At the r²SCAN+rVV10 level, C20H16Cd2N10O16 (P-1) shows a hole effective mass along a direction 10° from [011] of 13 m₀ and an effective hole mass along a direction tilted 5° from the normal to the b–c plane of 41 m₀.